Q: What does PBEsol ΔSCF on HSE06 geometries give for a Si atom (bonded to 3 O at 1.60 to 1.61 Å and 1 N at 1.73 Å; bonded to the added O; 0.8 Å into the amorphous SiO2 from the interface) at an N dangling bond (backed by two Si) with O in place of the N (charge 0; 0.1 Å into the amorphous SiO2 from the interface) in a stack of nitrided SiO₂ layer on (110)-oriented Si (remark: atoms' shifts narrowly missed their lab check; one small model of the interface; the frozen core made Si's shifts 12% too large in test molecules)?
A: The core-level Si 2p binding-energy shift (relative to the same atom without the defect) is 0.33 eV, the initial-state part of the Si 2p shift (relative to the same atom without the defect) is 0.24 eV and the final-state (screening) part of the Si 2p shift (relative to the same atom without the defect) is 0.09 eV.